insertion RhH(CO)4(g) + SiCl2(g) → Rh(SiHCl2)(CO)4(g) / ωB97X-D3(BJ) / rhodium–hydrogen distance across the broken bond in the product: 3.26 Å / MBO(Rh···H) for the cleaved bond in the product: 0.02 / Rh–Si internuclear separation for the product's new bond: 2.35 Å / Mayer bond index for the Rh-Si bond formed in the product: 0.82 / Si–H internuclear separation for the product's new bond: 1.48 Å / Mayer bond index for the Si-H bond formed in the product: 0.94